Task: estimate the DFT-PBEsol result for a 4-atom Cu cluster on TiN(111) terminated by a complete O layer at the positions of the next N layer (lowest form found, unreacted with the surface) (remark: the same calculation in r2SCAN+rVV10 missed its lab check; an idealized termination).
Answer: cluster binding energy per atom vs. separated adatoms on the surface (positive = bound) 0.58 eV, reaction energy for cluster(N) → cluster(N−1) + isolated adatom, all adsorbed 0.98 eV, energy per atom above the bulk-metal reference 1.49 eV, energy released per atom on forming the adsorbed cluster from free gas-phase atoms (positive if exothermic) 2.58 eV and energy required to break up into separate 2- and 2-atom clusters on the surface 2.69 eV

Q: What does r2SCAN+rVV10 give for Fe_4 cluster on graphene (lowest form found, unreacted with the surface) (remark: this method missed its lab check)?
A: The cluster binding energy per atom vs. separated adatoms on the surface (positive = bound) is 1.54 eV, the reaction energy for cluster(N) → cluster(N−1) + isolated adatom, all adsorbed is 2.40 eV, the energy per atom above the bulk-metal reference is 2.69 eV, the energy released per atom on forming the adsorbed cluster from free gas-phase atoms (positive if exothermic) is 2.19 eV and the energy required to break up into separate 2- and 2-atom clusters on the surface is 3.09 eV.

Task: estimate the DFT-PBEsol result for the clean distorted cubic TaN(100) surface with an adsorbed Mn_4 cluster (lowest form found, unreacted with the surface) (remark: the same calculation in r2SCAN+rVV10 missed its lab check; rests on an intact structure that is metastable against reacting with the surface; a soft, vacancy-free slab, unlike the real crystal).
Answer: cluster binding energy per atom vs. separated adatoms on the surface (positive = bound) 0.72 eV, reaction energy for cluster(N) → cluster(N−1) + isolated adatom, all adsorbed 1.19 eV, energy released per atom on forming the adsorbed cluster from free gas-phase atoms (positive if exothermic) 3.25 eV and energy required to break up into separate 2- and 2-atom clusters on the surface 1.03 eV

Task: estimate the r2SCAN+rVV10 result for a 5-atom Mo cluster on bare TiC(100) (lowest form found, unreacted with the surface) (remark: this method missed its lab check).
Answer: cluster binding energy per atom vs. separated adatoms on the surface (positive = bound) 1.06 eV, reaction energy for cluster(N) → cluster(N−1) + isolated adatom, all adsorbed 0.61 eV, energy per atom above the bulk-metal reference 1.63 eV and energy released per atom on forming the adsorbed cluster from free gas-phase atoms (positive if exothermic) 4.36 eV

Task: estimate the RPBE result for an adsorbed molybdenum cluster of 6 atoms on clean ZrN(100) (lowest form found, unreacted with the surface) (remark: the same calculation in r2SCAN+rVV10 missed its lab check; the program warned about an electronic state).
Answer: cluster binding energy per atom vs. separated adatoms on the surface (positive = bound) 1.61 eV, reaction energy for cluster(N) → cluster(N−1) + isolated adatom, all adsorbed 2.12 eV, energy per atom above the bulk-metal reference 1.63 eV, energy released per atom on forming the adsorbed cluster from free gas-phase atoms (positive if exothermic) 4.02 eV, energy required to break up into separate 4- and 2-atom clusters on the surface 2.20 eV and energy required to break up into separate 3- and 3-atom clusters on the surface 3.50 eV

Task: estimate the DFT-PBEsol result for cluster of 2 Mo atoms on Pt(111) (lowest form found, unreacted with the surface) (remark: the same calculation in r2SCAN+rVV10 missed its lab check).
Answer: cluster binding energy per atom vs. separated adatoms on the surface (positive = bound) 0.23 eV, reaction energy for cluster(N) → cluster(N−1) + isolated adatom, all adsorbed 0.45 eV, energy per atom above the bulk-metal reference 1.45 eV and energy released per atom on forming the adsorbed cluster from free gas-phase atoms (positive if exothermic) 5.67 eV

Q: What does rev-vdW-DF2 give for a 6-atom Rh cluster on α-cristobalite SiO2(101) with 4.9 Si-CH3 per nm² (lowest form found, unreacted with the surface) (remark: the same calculation in r2SCAN+rVV10 missed its lab check; an atom lies within the surface; rests on an intact structure that is metastable against reacting with the surface)?
A: The cluster binding energy per atom vs. separated adatoms on the surface (positive = bound) is 1.74 eV and the reaction energy for cluster(N) → cluster(N−1) + isolated adatom, all adsorbed is 2.38 eV.

Q: What does DFT-PBEsol give for cluster of 4 Co atoms on Rh(111) (lowest form found, unreacted with the surface) (remark: the same calculation in r2SCAN+rVV10 missed its lab check)?
A: The cluster binding energy per atom vs. separated adatoms on the surface (positive = bound) is 0.52 eV, the reaction energy for cluster(N) → cluster(N−1) + isolated adatom, all adsorbed is 0.66 eV, the energy per atom above the bulk-metal reference is 0.89 eV, the energy released per atom on forming the adsorbed cluster from free gas-phase atoms (positive if exothermic) is 4.93 eV and the energy required to break up into separate 2- and 2-atom clusters on the surface is 1.26 eV.